compound, symmetry, functional, volume [Å³/atom]
YHfPd6, P63/mmc, DFT-r2SCAN, 16.4
Ta4SiS2, I4/mcm, DFT-r2SCAN, 16.6